Within PBEsol, Sr2In6Cd (No. 164) is found to have a lowest zone-centre optic mode frequency (negative when imaginary) of 39.08 1/cm.
Cr2MoVN4 (P-6m2) (-2.25% biaxial strain in the (0001) plane, other dimensions held) was studied in r2SCAN+rVV10, where its density of states N(E) averaged over approximately E_F ± 0.2 eV equals 0.430 states/eV per atom, its strain energy equals 23.69 meV atom⁻¹ and its average in-plane stress (σ_xx + σ_yy)/2 (tensile > 0) equals -20.80 GPa.
Within HISS, Fe2InSi (P4/mmm) (no spin) (remark: doubtful: it includes the strain energy of another functional's geometry) is found to have an energy difference E − E(FM start) of 649.9 meV per Fe atom.
MgHg2Zn3S6 (No. 8) was studied in PET-OMAD-S (machine-learned potential), where its bulk modulus K equals 65 GPa.